hexagonal SrKCO₃F (P6̄m2, no. 187) (+2% (0001) biaxial strain, out-of-plane dimension fixed) was studied in DFT (PBE), where its avg. NN distance rNN equals 1.856 Å, its distance from strontium to the closest atom in its first coordination shell equals 2.383 Å and its first-shell Sr bond distance (max.) equals 2.730 Å.

monoclinic Hf₃SiO₈ (P2/m, no. 10) was studied in DFT (PBEsol) (remark: doubtful), where its avg. NN distance rNN equals 1.946 Å, its c-axis lattice parameter equals 9.350 Å and its ⟨dNN⟩ (Hf site, 6-fold coordination) equals 2.063 Å.

Within DFT (PBE), a two-dimensional structure of ZrS₂ (zirconium(IV) sulfide) (biaxial in-plane strain ε = +2%) is found to have an avg. NN distance rNN of 2.587 Å, a separation of the outermost nuclei along the surface normal of 2.827 Å, a distance from zirconium to the closest atom in its first coordination shell of 2.587 Å and a first-shell Zr bond distance (max.) of 2.587 Å.

Within DFT (PBE), CuMo (Cmmm) (on the lattice of TiMo) is found to have an avg. NN distance rNN of 2.674 Å and a ⟨dNN⟩ (Cu site, 14-fold coordination) of 2.932 Å.

Within DFT (PBE), a two-dimensional structure of P (elemental phosphorus) (biaxial in-plane strain ε = -0.8%) is found to have an avg. NN distance rNN of 2.213 Å, a separation of the outermost nuclei along the surface normal of 2.110 Å, a distance from phosphorus to the closest atom in its first coordination shell of 2.213 Å and a first-shell P bond distance (max.) of 2.258 Å.

Within rVV10, 2H-tungsten disulphide (P6₃/mmc, no. 194) (+3% (0001) biaxial strain, out-of-plane dimension fixed) is found to have an avg. NN distance rNN of 2.463 Å, a distance from tungsten to the closest atom in its first coordination shell of 2.463 Å and a first-shell W bond distance (max.) of 2.463 Å.

Within DFT (PBEsol), a two-dimensional structure of zirconium molybdenum sulfide ZrMoS₄ (biaxial in-plane strain ε = +1%) is found to have an avg. NN distance rNN of 2.443 Å, a separation of the outermost nuclei along the surface normal of 3.157 Å, a distance from zirconium to the closest atom in its first coordination shell of 2.522 Å and a first-shell Zr bond distance (max.) of 2.606 Å.

A two-dimensional structure of Ga₂Te₃ (digallium tritelluride) (keeping the In₂Te₃ lattice) was studied in DFT (PBEsol), where its avg. NN distance rNN equals 2.811 Å, its separation of the outermost nuclei along the surface normal equals 6.338 Å and its ⟨dNN⟩ (Ga site, 6-fold coordination) equals 2.898 Å.